Calculated properties

Compound; Symmetry; System; Functional; Remark; Result
Bi2InAg2; P21/m; -; DFT (PBEsol); doubtful; DOS within ~0.2 eV of EF 0.440 states/eV per atom
Al2CoNi; P4/mmm; -; LDA+SOC; -; "DOS within ~0.2 eV of EF 0.673 states/eV per atom; largest single-site spin moment (m_max) 0.139 μ_B; magnitude of the largest atomic orbital magnetic moment 0.006 μ_B"
AlPd3WMo2Ge2; Pm; -; DFT (r2SCAN); -; DOS within ~0.2 eV of EF 0.715 states/eV per atom
Sc6TeSe; Amm2; (001)-plane biaxial strain: +3%, cell clamped out of plane; rMS-RPBEl; doubtful: the average over energy may be far from the value at the Fermi level itself, and can even change the other way; DOS within ~0.2 eV of EF 1.167 states/eV per atom
CoCr3; Pm-3n; in the Cr3Pd lattice; r²SCAN+SOC; -; "DOS within ~0.2 eV of EF 0.833 states/eV per atom; largest single-site spin moment (m_max) 1.622 μ_B; magnitude of the largest atomic orbital magnetic moment 0.071 μ_B"
AlZnMg2; P63/mmc; -; HSE12; -; DOS within ~0.2 eV of EF 0.244 states/eV per atom
In3SiSn4; Cmmm; -; MS2; doubtful: the k-mesh, or the interpolation on it, may be too coarse; DOS within ~0.2 eV of EF 0.438 states/eV per atom
Zn4RhIrSr2; Amm2; -; r²SCAN+SOC; -; DOS within ~0.2 eV of EF 0.500 states/eV per atom
Al2Cu3AgIr2; R3m; -; mBEEF; -; DOS within ~0.2 eV of EF 0.418 states/eV per atom
Sc4Sb3Se; Cmmm; -; DFT (PBEsol); -; "DOS within ~0.2 eV of EF 0.320 states/eV per atom; arithmetic mean of the Voigt and Reuss shear moduli 42.70 GPa; isotropic Young's modulus in the Voigt–Reuss–Hill (VRH) scheme 107.6 GPa; νH 0.260; longitudinal wave speed cL in a polycrystal 4.871 km/s; aggregate shear-wave velocity VS 2.773 km/s"
Co2VTa; P21/m; 8 GPa; DFT (PBEsol); -; DOS within ~0.2 eV of EF 0.793 states/eV per atom
Al6Ru2Mo; Fmmm; -; MS0; -; DOS within ~0.2 eV of EF 0.659 states/eV per atom